DFT results

formula, space group, system, theory, remark, result
La3Pd2CuAl3, P-62m, "(10-10) slab, 6.3 Å thin film", r²SCAN+SOC, -, WF 2.46 eV
BaCuBi, P-6m2, "(11-20) slab, 6.9 Å thin film", HSE06, doubtful: it includes the strain energy of another functional's geometry, surface formation energy 0.62 J/m2
Ni7PtAl4, Pm, -, PBEsol, -, DOS near EF (about ±0.4 eV) 0.594 states/eV per atom; isotropic shear modulus μ (Hill approximation) 67.27 GPa; E_Hill 181.0 GPa; largest normal-mode wavenumber at the simulation cell's Brillouin-zone center 376.0 cm^-1; excess enthalpy over a mechanical mixture of Pnma Pt2Al and Pnma Ni2Al -3.732 meV/atom; polycrystalline Poisson's ratio ν (Hill average) 0.345
Hf5Fe2Au, I4/mcm, "neutral Fe vacancy, 32-atom cell", mBEEF, -, DOS near EF (about ±0.4 eV) 0.881 states/eV per atom
Sc5As4S, I4/m, "Sn replacing As, substitution level 1/16", r²SCAN, -, energy of substitution 2.51 eV
Mn5Fe3Co4Sn2Si2, I-42m, -, PBEsol, -, density 8.611 g/cm³; ⟨dNN⟩ 2.432 Å; cell length a 5.648 Å; cell parameter along the c axis 11.74 Å; average distance d_avg from Mn to the 8 nearest atoms 2.498 Å; average distance d_avg from Fe to the 8 nearest atoms 2.453 Å
Sc2Ti2Sn2N, I4/mmm, "(001) slab, 7.4 Å thin film", LDA, -, DOS near EF (about ±0.2 eV) 0.799 states/eV per atom
PtSnSe, Pca2_1, -, r²SCAN, -, heat of formation -0.64 eV/atom